First-principles data

## Sb4Te3 (space group C2/m), P substituting for Te (site 2 of 3), 1 in 18
DFT-LDA results
remark: doubtful: it includes the strain energy of another functional's geometry
substitutional energy: 0.72 eV

## Zn2Ta3N (space group P4_132), Zr_Ta center, site fraction 1/12
PET-OMAD-S (machine-learned potential) results
substitutional energy: -0.42 eV